Computed values

vdW-DF2 gives a neutral Se vacancy (site 3 of 3) in a sheet of In2Ga2Se3Te (32-atom cell) (remark: doubtful) an ionization energy of 5.78 eV.
PBEsol gives a (1 1 0)-oriented surface of Ti<sub>5</sub>WRu<sub>4</sub> (space group P4/mmm, no. 123) (slab thickness = 8.6 Å) a density of states within about 0.2 eV of the Fermi level of 0.922 states/eV per atom.
r2SCAN gives the point defect Ba<sub>Sr</sub> (8-fold site) in Sr<sub>3</sub>PdP<sub>4</sub> (space group Immm, no. 71) (1 of 12 replaced) a density of states within about 0.4 eV of the Fermi level of 0.260 states/eV per atom.
PBEsol predicts that the (100) surface of PuOs2Si2 (space group I4/mmm) (6.1 Å film) has a net magnetic moment of 1.06 μB/atom.